First-principles data

MACE-MPA-0 (machine-learned potential) run on rubidium lithium technetium oxide Rb2LiTcO4 (space group I-4) finished: mean atomic volume = 17.8 Å^3/atom
hybrid DFT (HSE06) run on Mg3GaC (space group Pm-3m) finished: mean atomic volume = 17.0 Å^3/atom
hybrid DFT (HSE06) run on Cd2GeSiBi4 (space group I-4) finished: mean atomic volume = 34.1 Å^3/atom
DFT (PBEsol) run on Sn2Si3Se6 (space group C2) finished: mean atomic volume = 22.9 Å^3/atom
GFN1-xTB (tight binding) run on GaAl3As2PSb (space group Cm) finished: mean atomic volume = 22.9 Å^3/atom
r2SCAN+SOC run on La-Lu-Cu compound LaLu2Cu (space group P4mm) finished: mean atomic volume = 26.5 Å^3/atom
PET-OMat-S (machine-learned potential) run on Sn2Si3C3 (space group Pm) finished: mean atomic volume = 15.3 Å^3/atom
DFT (LDA) run on InAl3P2As2 (space group R3m), at 2 GPa finished: mean atomic volume = 21.8 Å^3/atom